We ran transition-state theory on r²SCAN+rVV10 on the reaction O-H* + Ru(EtCp)2 → O-Ru(EtCp)* + EtCpH (Ru(EtCp)2 = bis(ethylcyclopentadienyl)ruthenium) at a full inhibitor layer of (dimethylamino)trimethylsilane (bound by SiMe3(NMe2) + H* → SiC3H9* + C2H7N; 2.5 per nm²), less one molecule per cell, on SiO2(101) (α-cristobalite, 4.9 single SiOH/nm²) (1.63 nm² slab cell, gas phase at 10 Pa) (remark: not checked against measurements; the separated products may be too high; with estimated vibrations) and found that its log10 of the prefactor of desorption of the gaseous product in s⁻¹ (250 °C) is 20.5 and its log10 of the rate constant of desorption of the gaseous product in s⁻¹ (250 °C) is 9.4.